Simulation summary

## MgZrIrNi (F-43m)
rMGGAC results
density of electronic states g(E) within roughly 0.2 eV on either side of the Fermi level: 0.629 states/eV per atom
avg. Fermi velocity v_F: 4.519 10⁵ m/s

## CaAl (Cmcm), in the SrAl lattice
DFT-PBEsol results
density of electronic states g(E) within roughly 0.2 eV on either side of the Fermi level: 0.701 states/eV per atom
avg. Fermi velocity v_F: 4.266 10⁵ m/s

## MgSc2N (P63/mmc)
HSEsol results
remark: doubtful: the k-mesh, or the interpolation on it, may be too coarse
density of electronic states g(E) within roughly 0.2 eV on either side of the Fermi level: 0.730 states/eV per atom

## Sr3Ga4 (Immm)
vdW-DF3-opt2 results
density of electronic states g(E) within roughly 0.2 eV on either side of the Fermi level: 0.698 states/eV per atom

## Co3TlAl2 (P4/mmm)
DFT-PBEsol results
density of electronic states g(E) within roughly 0.2 eV on either side of the Fermi level: 0.509 states/eV per atom
G_H: 84.77 GPa
E_VRH: 217.8 GPa
C11: 286.6 GPa
C12: 106.0 GPa
C13: 122.7 GPa

## SrRuP (P4/nmm), -1.6% biaxial strain in the (001) plane
DFT-r2SCAN results
density of electronic states g(E) within roughly 0.2 eV on either side of the Fermi level: 0.495 states/eV per atom
strain energy: 6.943 meV atom⁻¹
⟨σ_∥⟩ (tension positive): -2.944 GPa

## TaNbTi2C3 (R3m)
DFT-HSE06 results
density of electronic states g(E) within roughly 0.2 eV on either side of the Fermi level: 0.310 states/eV per atom

## ordered ZrCuAgIn0.5Al0.5 (P-4m2)
DFT-PBEsol results
density of electronic states g(E) within roughly 0.2 eV on either side of the Fermi level: 0.353 states/eV per atom
G_H: 37.76 GPa
E_VRH: 103.3 GPa
C11: 198.0 GPa
C12: 71.14 GPa
C13: 119.9 GPa

## Ta4NiCo (I422)
DFT-r2SCAN results
density of electronic states g(E) within roughly 0.2 eV on either side of the Fermi level: 0.883 states/eV per atom

## TiTaPd2Si2 (Amm2)
HISS+SOC results
density of electronic states g(E) within roughly 0.2 eV on either side of the Fermi level: 0.412 states/eV per atom

## ordered Sn0.5Ge2.5C (Cmm2)
OFR2 results
density of electronic states g(E) within roughly 0.2 eV on either side of the Fermi level: 0.141 states/eV per atom

## Ni2AuCu (P4/mmm)
r²SCAN-L results
density of electronic states g(E) within roughly 0.2 eV on either side of the Fermi level: 1.000 states/eV per atom
avg. Fermi velocity v_F: 3.114 10⁵ m/s
degree of spin polarisation around E_F: -62.99 %
largest local spin magnetic moment μ_spin: 0.417 Bohr magnetons

## Zr3CoNi2Al3 (P-62m)
DFT (LDA) results
density of electronic states g(E) within roughly 0.2 eV on either side of the Fermi level: 0.723 states/eV per atom

## RhAl7 (P4/mmm)
vdW-DF results
density of electronic states g(E) within roughly 0.2 eV on either side of the Fermi level: 0.340 states/eV per atom

## Lu2AuO2 (I4/mmm)
DFT-PBEsol results
density of electronic states g(E) within roughly 0.2 eV on either side of the Fermi level: 0.173 states/eV per atom
G_H: 41.60 GPa
E_VRH: 109.9 GPa
C11: 178.4 GPa
C12: 91.39 GPa
C13: 58.14 GPa

## TiPtNiZn (I-4m2), ε = -2.25% along [100], all other strain components zero
DFT-r2SCAN results
remark: doubtful: the average over energy may be far from the value at the Fermi level itself, and can even change the other way
density of electronic states g(E) within roughly 0.2 eV on either side of the Fermi level: 0.455 states/eV per atom

## Lu2MnCo2 (Immm)
DFT-PBEsol results
density of electronic states g(E) within roughly 0.2 eV on either side of the Fermi level: 0.990 states/eV per atom
degree of spin polarisation around E_F: -7.18 %
G_H: 41.38 GPa
E_VRH: 110.3 GPa
largest local spin magnetic moment μ_spin: 2.101 Bohr magnetons
VRH Poisson's ratio: 0.333

## LaMo2Ge2C (P4/mmm)
DFT (LDA) results
density of electronic states g(E) within roughly 0.2 eV on either side of the Fermi level: 0.544 states/eV per atom

## LaIr2Zn2 (I4/mmm)
vdW-DF results
density of electronic states g(E) within roughly 0.2 eV on either side of the Fermi level: 0.419 states/eV per atom

## ScAuGe (P63mc)
rev-vdW-DF2 results
density of electronic states g(E) within roughly 0.2 eV on either side of the Fermi level: 0.324 states/eV per atom

## V2CuS4 (Imm2), external pressure of 5 GPa
HSEsol results
density of electronic states g(E) within roughly 0.2 eV on either side of the Fermi level: 0.406 states/eV per atom

## Y3CuAl3Sn2 (P-62m)
DFT-PBEsol results
density of electronic states g(E) within roughly 0.2 eV on either side of the Fermi level: 0.483 states/eV per atom
G_H: 47.58 GPa
E_VRH: 119.0 GPa
C11: 124.6 GPa
C12: 52.93 GPa
C13: 54.77 GPa

## LaNi (R-3m)
DFT (LDA) results
density of electronic states g(E) within roughly 0.2 eV on either side of the Fermi level: 1.184 states/eV per atom
avg. Fermi velocity v_F: 2.470 10⁵ m/s

## Sc3AgAl2 (P4/mmm)
DFT (LDA) results
remark: doubtful
density of electronic states g(E) within roughly 0.2 eV on either side of the Fermi level: 0.661 states/eV per atom